With r2SCAN+D3(BJ), we obtain for hafnium(IV) telluride (space group P-3m1, No. 164) (at 1 GPa) (remark: without LO-TO splitting) a highest Γ-point phonon frequency of 186 cm^-1.